According to binary-encounter-Bethe (BEB) theory on G0W0 levels//ωB97X-D3(BJ), gaseous H3PO4 (name: phosphoric acid) (remark: this method missed its lab check) has a peak total electron-impact ionization cross section of 9.81 Å². According to binary-encounter-Bethe (BEB) theory on Hartree-Fock orbitals with an ωB97M-V threshold, gaseous Si(SiMe3)F2 (name: difluoro(trimethylsilyl)silicon) (remark: this method missed its lab check) has a peak total electron-impact ionization cross section of 15.9 Å². At the binary-encounter-Bethe (BEB) theory on G0W0 levels//ωB97X-D3(BJ) level, gaseous SiMe2(NMe2) (name: (dimethylamido)dimethylsilicon) (remark: this method missed its lab check) shows a peak total electron-impact ionization cross section of 19.0 Å². According to binary-encounter-Bethe (BEB) theory on G0W0 levels//ωB97X-D3(BJ), gaseous guan (name: the neutral radical of the N,N'-diisopropyl-2-dimethylamidoguanidinato ligand) (remark: this method missed its lab check) has a peak total electron-impact ionization cross section of 32.5 Å². At the binary-encounter-Bethe (BEB) theory on G0W0 levels//ωB97X-D3(BJ) level, gaseous S(OH)(OEt) (name: ethoxo(hydroxo)sulfur) (remark: this method missed its lab check) shows a peak total electron-impact ionization cross section of 13.0 Å². At the binary-encounter-Bethe (BEB) theory on G0W0 levels//ωB97X-D3(BJ) level, gaseous Co(CF3)(CO)3 (name: tricarbonyl(trifluoromethyl)cobalt) (remark: not checked against measurements; a ground state's spin is unsure) shows a peak total electron-impact ionization cross section of 17.9 Å² and an electron energy at the peak of the ionization cross section of 108 eV. According to binary-encounter-Bethe (BEB) theory on G0W0 levels//ωB97X-D3(BJ), gaseous CrH (name: chromium monohydride) (remark: not checked against measurements) has a peak total electron-impact ionization cross section of 5.61 Å² and an electron energy at the peak of the ionization cross section of 72 eV. At the binary-encounter-Bethe (BEB) theory on Hartree-Fock orbitals with an ωB97M-V threshold level, gaseous SiCl(NH2)2 (name: diamidochlorosilicon) (remark: this method missed its lab check) shows a peak total electron-impact ionization cross section of 11.2 Å². At the binary-encounter-Bethe (BEB) theory on Hartree-Fock orbitals with an ωB97M-V threshold level, gaseous GeH3(SMe) (name: (methanethiolato)germane) (remark: this method missed its lab check) shows a peak total electron-impact ionization cross section of 11.2 Å². According to binary-encounter-Bethe (BEB) theory on Hartree-Fock orbitals with an ωB97M-V threshold, gaseous AlHF2 (name: difluorohydridoaluminium) (remark: this method missed its lab check) has a peak total electron-impact ionization cross section of 4.50 Å². According to binary-encounter-Bethe (BEB) theory on G0W0 levels//ωB97X-D3(BJ), gaseous Si(allyl)(OMe)3 (name: (allyl)trimethoxysilane) (remark: this method missed its lab check) has a peak total electron-impact ionization cross section of 25.1 Å². At the binary-encounter-Bethe (BEB) theory on G0W0 levels//ωB97X-D3(BJ) level, gaseous Te(iPr)F (name: fluoro(isopropyl)tellurium) (remark: this method missed its lab check) shows a peak total electron-impact ionization cross section of 14.8 Å². At the binary-encounter-Bethe (BEB) theory on G0W0 levels//ωB97X-D3(BJ) level, gaseous Si(OMe)3 (name: trimethoxosilicon) (remark: this method missed its lab check) shows a peak total electron-impact ionization cross section of 17.3 Å². At the binary-encounter-Bethe (BEB) theory on G0W0 levels//ωB97X-D3(BJ) level, gaseous Rh(O2CH)3 (name: tris(formato)rhodium) (remark: not checked against measurements) shows a peak total electron-impact ionization cross section of 20.8 Å² and an electron energy at the peak of the ionization cross section of 92 eV. According to binary-encounter-Bethe (BEB) theory on G0W0 levels//ωB97X-D3(BJ), gaseous W(CO)4(py) (name: tetracarbonyl(pyridine)tungsten) (remark: not checked against measurements) has a peak total electron-impact ionization cross section of 32.4 Å² and an electron energy at the peak of the ionization cross section of 78 eV. According to binary-encounter-Bethe (BEB) theory on G0W0 levels//ωB97X-D3(BJ), gaseous Ti(CH2tBu)Cl3 (name: trichloro(neopentyl)titanium) (remark: not checked against measurements) has a peak total electron-impact ionization cross section of 28.0 Å² and an electron energy at the peak of the ionization cross section of 72 eV.